According to r²SCAN on HSE06 geometries, Ru in an interstitial position (Ru_i) in α-Al2O3 (charge -1, spin 1/2, about C1 symmetry, nucleus: Ru with 4 O at 2.01 to 2.52 Å and 3 Al at 2.19 to 2.28 Å, part of the defect and with the most spin) (remark: not checked against measurements; this charge is never the stable one) has a quadrupole coupling eQVzz/h of ¹⁰¹Ru of -148 MHz. At the HSE level, Ru replacing Al (Ru_Al) in wurtzite AlN (No. 186) (charge +2, spin 1/2, about Cs symmetry, nucleus: Ru with 4 N at 1.86 to 1.96 Å, part of the defect and with the most spin) (remark: not checked against measurements) shows a quadrupole coupling eQVzz/h of ¹⁰¹Ru of 182 MHz and a field-gradient asymmetry η of 0.03.